| formula | system | theory | result |
|---|---|---|---|
| reaction CHC* → CH* + C* on Ru(0001) precovered with 3.9 CO per nm² | 1.02 nm² cell | RPBE//rev-vdW-DF2 | activation energy (E_a) relative to the adsorbed reactant state 1.00 eV; reverse activation energy relative to the separately adsorbed products 1.12 eV; coverage-induced shift of the transition-state energy from its clean-surface value, both relative to the gas phase 0.25 eV |
| dissociation step *Mo(CO)4 → *Mo(CO)3 + *CO on the (321) facet of Mo | - | RPBE//rev-vdW-DF2 | activation energy (E_a) relative to the adsorbed reactant state 0.71 eV |